Calculated properties

Crystal; Symmetry; Theory; Result
Ca4Au3Zn; Pmm2; r²SCAN; "Au–Zn nearest-neighbor distance 2.69 Å; minimum Au–Au interatomic distance 2.89 Å; Ca–Au nearest-neighbor distance 3.05 Å"
MgSb; Pnma; r²SCAN+rVV10; Mg–Sb nearest-neighbor distance 2.83 Å
Cs2KLaCl6; P21/c; r²SCAN+rVV10; "La–Cl nearest-neighbor distance 2.77 Å; K–Cl nearest-neighbor distance 3.01 Å; Cs–Cl nearest-neighbor distance 3.46 Å"
La2Pd6Au; P-3m1; r²SCAN; "Pd–Au nearest-neighbor distance 2.68 Å; La–Pd nearest-neighbor distance 2.99 Å"
V5Rh4Pt; P4/mmm; r²SCAN; "V–Rh nearest-neighbor distance 2.63 Å; minimum Pt–Pt interatomic distance 2.72 Å"
W3O8; Cmmm; r²SCAN+U; W–O nearest-neighbor distance 1.89 Å
NaAuScTe3; Cmcm; r²SCAN+rVV10; "Au–Te nearest-neighbor distance 2.70 Å; Sc–Te nearest-neighbor distance 2.92 Å; Na–Te nearest-neighbor distance 3.25 Å"
Hf2Cu2Al3; Cmcm; r²SCAN; "minimum Cu–Cu interatomic distance 2.49 Å; Cu–Al nearest-neighbor distance 2.51 Å; Hf–Cu nearest-neighbor distance 2.78 Å; Hf–Al nearest-neighbor distance 2.83 Å"
Mg6Pd5Sb; Immm; r²SCAN; "Mg–Pd nearest-neighbor distance 2.68 Å; Mg–Sb nearest-neighbor distance 2.92 Å"
BaHgOsO6; C2; r²SCAN; "Os–O nearest-neighbor distance 1.77 Å; Hg–O nearest-neighbor distance 1.99 Å; Ba–O nearest-neighbor distance 2.54 Å"
ZrZn22; Fd-3m; r²SCAN; "minimum Zn–Zn interatomic distance 2.47 Å; Zr–Zn nearest-neighbor distance 2.98 Å"
K3NbO2S2; Fmm2; r²SCAN+rVV10; "Nb–O nearest-neighbor distance 1.80 Å; Nb–S nearest-neighbor distance 2.35 Å; K–O nearest-neighbor distance 2.76 Å"
NaSrCdF6; P312; r²SCAN; "Cd–F nearest-neighbor distance 2.14 Å; Na–F nearest-neighbor distance 2.26 Å; Sr–F nearest-neighbor distance 2.43 Å"
Y3Mg2Zn2; C2/m; r²SCAN; "minimum Zn–Zn interatomic distance 2.46 Å; Y–Zn nearest-neighbor distance 2.95 Å; Mg–Zn nearest-neighbor distance 3.06 Å"
Sr5Mo2P7; P-1; r²SCAN+rVV10; "Mo–P nearest-neighbor distance 2.26 Å; Sr–P nearest-neighbor distance 2.97 Å"
BaCa2MgAg4; R-3m; r²SCAN; "Mg–Ag nearest-neighbor distance 2.74 Å; Ca–Ag nearest-neighbor distance 3.03 Å; Ba–Ag nearest-neighbor distance 3.61 Å"
Mn6CN; R-3; r²SCAN; "Mn–C nearest-neighbor distance 2.00 Å; Mn–N nearest-neighbor distance 2.00 Å"
LiIn2GaI4; P2/m; r²SCAN+rVV10; "Li–I nearest-neighbor distance 3.09 Å; Ga–I nearest-neighbor distance 3.21 Å; In–I nearest-neighbor distance 3.38 Å"
Ta2Cr4Si5; Ibam; r²SCAN; "Cr–Si nearest-neighbor distance 2.34 Å; minimum Si–Si interatomic distance 2.34 Å; minimum Cr–Cr interatomic distance 2.42 Å; Ta–Si nearest-neighbor distance 2.57 Å"
C7H14AgF3O3S4Si; P21; r²SCAN+rVV10; "H–C nearest-neighbor distance 1.09 Å; C–F nearest-neighbor distance 1.34 Å; O–S nearest-neighbor distance 1.44 Å; C–S nearest-neighbor distance 1.80 Å; Si–C nearest-neighbor distance 1.85 Å; Ag–S nearest-neighbor distance 2.49 Å"
SrPdPtO6; P312; r²SCAN; "Pt–O nearest-neighbor distance 1.96 Å; Pd–O nearest-neighbor distance 1.98 Å; Sr–O nearest-neighbor distance 2.52 Å"
La2BiCuS5; Pnma; r²SCAN; "Cu–S nearest-neighbor distance 2.27 Å; Bi–S nearest-neighbor distance 2.71 Å; La–S nearest-neighbor distance 2.95 Å"
Ni6PtB3; P21/m; r²SCAN; "Ni–B nearest-neighbor distance 1.95 Å; Pt–B nearest-neighbor distance 2.20 Å"
K2SrCdI6; R3; r²SCAN+rVV10; "Cd–I nearest-neighbor distance 2.98 Å; Sr–I nearest-neighbor distance 3.22 Å; K–I nearest-neighbor distance 3.43 Å"